Within TASK, FeB-type HfSi (remark: not checked against measurements) is found to have a ballistic conductance per unit area across the (111) plane of 0.236 ×10¹⁵ S/m² and an average Sharvin conductance per unit area over all plane orientations of 0.231 ×10¹⁵ S/m². YAl (Pm-3m) (r2SCAN structure) was studied in r2SCAN+SOC, where its ballistic conductance per unit area across the (001) plane equals 0.322 ×10¹⁵ S/m², its ballistic conductance per unit area across the (110) plane equals 0.330 ×10¹⁵ S/m² and its ballistic conductance per unit area across the (111) plane equals 0.327 ×10¹⁵ S/m². Within LAK, RbAu4In6 (#187) (r2SCAN lattice parameters and atomic positions) is found to have a ballistic conductance per unit area across the (0001) plane of 0.515 ×10¹⁵ S/m², a ballistic conductance per unit area across the (10-10) plane of 0.357 ×10¹⁵ S/m², a ballistic conductance per unit area across the (11-20) plane of 0.362 ×10¹⁵ S/m² and a ballistic conductance per unit area across the (10-11) plane of 0.484 ×10¹⁵ S/m². Within r2SCAN+SOC, Lu2NiSn6 (#65) (at the r2SCAN equilibrium geometry, lattice constants ordered a < c < b) is found to have a ballistic conductance per unit area across the (001) plane of 0.426 ×10¹⁵ S/m², a ballistic conductance per unit area across the (100) plane of 0.493 ×10¹⁵ S/m², a ballistic conductance per unit area across the (010) plane of 0.226 ×10¹⁵ S/m², a ballistic conductance per unit area across the (110) plane of 0.487 ×10¹⁵ S/m², a ballistic conductance per unit area across the (101) plane of 0.445 ×10¹⁵ S/m² and a ballistic conductance per unit area across the (011) plane of 0.422 ×10¹⁵ S/m². Within LAK, HfNi3 (#194) (r2SCAN lattice parameters and atomic positions) is found to have a ballistic conductance per unit area across the (0001) plane of 0.256 ×10¹⁵ S/m², a ballistic conductance per unit area across the (10-10) plane of 0.137 ×10¹⁵ S/m², a ballistic conductance per unit area across the (11-20) plane of 0.138 ×10¹⁵ S/m² and a ballistic conductance per unit area across the (10-11) plane of 0.205 ×10¹⁵ S/m². Within TASK, YCo2Si2 (#139) (remark: not checked against measurements) is found to have a ballistic conductance per unit area across the (001) plane of 0.596 ×10¹⁵ S/m², a ballistic conductance per unit area across the (100) plane of 0.455 ×10¹⁵ S/m², a ballistic conductance per unit area across the (110) plane of 0.448 ×10¹⁵ S/m², a ballistic conductance per unit area across the (101) plane of 0.485 ×10¹⁵ S/m², a ballistic conductance per unit area across the (111) plane of 0.471 ×10¹⁵ S/m² and an average Sharvin conductance per unit area over all plane orientations of 0.516 ×10¹⁵ S/m². Within r2SCAN+SOC, Cu3Au-type TiPt3 (r2SCAN lattice parameters and atomic positions) is found to have a ballistic conductance per unit area across the (001) plane of 0.179 ×10¹⁵ S/m², a ballistic conductance per unit area across the (110) plane of 0.185 ×10¹⁵ S/m² and a ballistic conductance per unit area across the (111) plane of 0.183 ×10¹⁵ S/m². CrB-type YSi (Cmcm) was studied in TASK (remark: not checked against measurements), where its ballistic conductance per unit area across the (111) plane equals 0.508 ×10¹⁵ S/m² and its average Sharvin conductance per unit area over all plane orientations equals 0.412 ×10¹⁵ S/m². Within HSE06, Lu5Pb3 (#193) (r2SCAN lattice parameters and atomic positions) is found to have a ballistic conductance per unit area across the (0001) plane of 0.214 ×10¹⁵ S/m², a ballistic conductance per unit area across the (10-10) plane of 0.156 ×10¹⁵ S/m², a ballistic conductance per unit area across the (11-20) plane of 0.159 ×10¹⁵ S/m² and a ballistic conductance per unit area across the (10-11) plane of 0.196 ×10¹⁵ S/m². Ti3O (#163) (r2SCAN lattice parameters and atomic positions) was studied in LAK, where its ballistic conductance per unit area across the (0001) plane equals 0.272 ×10¹⁵ S/m², its ballistic conductance per unit area across the (10-10) plane equals 0.163 ×10¹⁵ S/m², its ballistic conductance per unit area across the (11-20) plane equals 0.167 ×10¹⁵ S/m² and its ballistic conductance per unit area across the (10-11) plane equals 0.196 ×10¹⁵ S/m². Sc3RuC4 (#71) (r²SCAN geometry, a < b < c setting) was studied in PBEsol (remark: the lattice has imaginary phonons at 295 K in one or more functionals), where its ballistic conductance per unit area across the (001) plane equals 0.177 ×10¹⁵ S/m², its ballistic conductance per unit area across the (100) plane equals 0.393 ×10¹⁵ S/m², its ballistic conductance per unit area across the (010) plane equals 0.460 ×10¹⁵ S/m², its ballistic conductance per unit area across the (110) plane equals 0.384 ×10¹⁵ S/m², its ballistic conductance per unit area across the (101) plane equals 0.383 ×10¹⁵ S/m² and its ballistic conductance per unit area across the (011) plane equals 0.440 ×10¹⁵ S/m². Within HSE06, YNi2 (Fd-3m) (r2SCAN structure) is found to have a ballistic conductance per unit area across the (001) plane of 0.377 ×10¹⁵ S/m², a ballistic conductance per unit area across the (110) plane of 0.397 ×10¹⁵ S/m² and a ballistic conductance per unit area across the (111) plane of 0.407 ×10¹⁵ S/m². MgAlSi (Pnma) (r2SCAN structure, axes b < a < c) was studied in r²SCAN, where its ballistic conductance per unit area across the (001) plane equals 0.567 ×10¹⁵ S/m², its ballistic conductance per unit area across the (100) plane equals 0.274 ×10¹⁵ S/m², its ballistic conductance per unit area across the (010) plane equals 0.660 ×10¹⁵ S/m², its ballistic conductance per unit area across the (110) plane equals 0.582 ×10¹⁵ S/m², its ballistic conductance per unit area across the (101) plane equals 0.410 ×10¹⁵ S/m² and its ballistic conductance per unit area across the (011) plane equals 0.623 ×10¹⁵ S/m². Within LAK, Zr5Al4 (P63/mcm) (r2SCAN structure) is found to have a ballistic conductance per unit area across the (0001) plane of 0.507 ×10¹⁵ S/m², a ballistic conductance per unit area across the (10-10) plane of 0.272 ×10¹⁵ S/m², a ballistic conductance per unit area across the (11-20) plane of 0.270 ×10¹⁵ S/m² and a ballistic conductance per unit area across the (10-11) plane of 0.461 ×10¹⁵ S/m². Within r²SCAN, NbRuB (#51) (r2SCAN-optimized geometry with lattice parameters b < c < a) is found to have a ballistic conductance per unit area across the (111) plane of 0.665 ×10¹⁵ S/m². Within PBEsol, β′-CuZn (remark: not checked against measurements) is found to have a ballistic conductance per unit area across the (001) plane of 1.06 ×10¹⁵ S/m², a ballistic conductance per unit area across the (110) plane of 1.04 ×10¹⁵ S/m², a ballistic conductance per unit area across the (111) plane of 1.10 ×10¹⁵ S/m² and an average Sharvin conductance per unit area over all plane orientations of 1.06 ×10¹⁵ S/m².